DFT results

The neutral Hf vacancy in HfTi3C2 (P-3m1) (36-atom cell) was studied in hybrid DFT (HSE06), where its density of states within about 0.4 eV of the Fermi energy equals 0.473 states/eV per atom.

N substituting for S (next to 4 Sc and 2 Sn) in Sc2SnS4 (P4/mmm) (12.5% N) was studied in DFT (r2SCAN), where its density of states within about 0.4 eV of the Fermi energy equals 0.251 states/eV per atom.

A neutral Pt-on-Ge antisite in Zr2PtGe2 (P4/mbm) (30-atom cell) was studied in hybrid DFT (HSE06) (remark: doubtful: the average over energy may be far from the value at the Fermi level itself, and can even change the other way), where its density of states within about 0.4 eV of the Fermi energy equals 0.312 states/eV per atom.

TiTaSi (P31m) was studied in DFT (LDA) (remark: doubtful: the average over energy may be far from the value at the Fermi level itself, and can even change the other way), where its density of states within about 0.4 eV of the Fermi energy equals 0.790 states/eV per atom.

A Sr-for-Mo substitution in MoAl5 (C2/c) (1 in 6) was studied in DFT-PBEsol, where its density of states within about 0.4 eV of the Fermi energy equals 0.313 states/eV per atom.

The neutral Ni vacancy (next to 8 Co and 4 Ni) in Co4Ni3Ag (P2/m) (32-atom cell) was studied in r2SCAN+rVV10, where its density of states within about 0.4 eV of the Fermi energy equals 0.901 states/eV per atom, its spin polarisation near the Fermi level equals -69.62 %, its net μ_spin per cell equals 38.09 μB and its highest spin magnetic moment among all atomic sites equals 2.069 μB.

Within hybrid DFT (HSE06), Al substituting for Ga in Ni2GaGeO6 (R3) (1 in 4) (remark: doubtful: the cells may be in different spin or electronic states, so their differences needn't come from the stated change) is found to have a density of states within about 0.4 eV of the Fermi energy of 0.083 states/eV per atom and a highest spin magnetic moment among all atomic sites of 1.616 μB.

Within hybrid DFT (HSE06), La2Pd6BSn (C2/m) is found to have a density of states within about 0.4 eV of the Fermi energy of 0.410 states/eV per atom.